Simulation summary

With r2SCAN meta-GGA, we obtain for orthorhombic Ca-Cu-Al compound CaCuAl₄ (Cmcm, no. 63) a net spin moment of 0.00 μB/atom.
Calculations on monoclinic Ba₅Ga₆O₁₄ (barium gallium oxide) (P2₁/c, no. 14) with HSE06 hybrid DFT yield a computed minimum direct band gap of 4.75 eV.
With Boltzmann equation in r2SCAN+U, we obtain for tetragonal Cu₄O₃ (copper oxide) (I4₁/amd, no. 141) an average frequency-normalised phonon broadening at 300 K at the r2SCAN+U level of 1.0 %.
Calculations on the (110) surface of Th3WN6 (Cmc21) with r2SCAN meta-GGA yield a surface energy γ of 0.98 J m-2.